r2SCAN gives Sn substituting for Cu at the (101)[010] symmetric tilt grain boundary in θ-CuAl2 (1.08 solute atoms per nm²) (remark: not checked against measurements; a lower structure of the clean boundary exists) a segregation energy from the same sort of site in bulk CuAl2 (negative if bound) at the most stable site of -0.45 eV.